Calculated properties

compound & system & method & remark & minimum O-Ga distance between adsorbate O and surface Ga [Å] & minimum H-bond length, adsorbate O-H···F (H···acceptor distance) [Å] & largest adsorption-induced change in O-H bond length [Å] & largest adsorption-induced change in C-O bond length [Å] & largest Δr(C–C) upon adsorption [Å] \\
\hline
hexafluoroacetylacetone (enol) adsorbed on fluorinated β-Ga2O3(010), with 2.9 terminal F and 8.7 bridging F per nm² & coverage 0.73 per nm², intact & r2SCAN+rVV10 & the surface is metastable, as it has a lower form & 1.99 & 1.94 & -0.023 & 0.022 & -0.018 \\